- amorphous Ga-Zn oxide (Ga:Zn = 1:2), nearest metal to an H on metal at interstitial H (charge -1): LAK on r2SCAN geometries (remark: such values missed their lab check; a learned potential made the glass; some sites include a lasting rearrangement of the glass; most sites probably have a lower form) magnitude of the ⁷¹Ga quadrupole coupling constant C_Q, averaged over 7 sites where the metal is Ga 22.2 MHz, smallest magnitude of the ⁷¹Ga quadrupole coupling constant C_Q over 7 sites where the metal is Ga 7.3 MHz, greatest absolute value of e²qQ/h (C_Q) for ⁷¹Ga among 7 such sites occupied by gallium 32.8 MHz, standard deviation (1σ) of the magnitude of the ⁷¹Ga quadrupolar coupling constant C_Q over 7 sites where that atom is Ga 10.2 MHz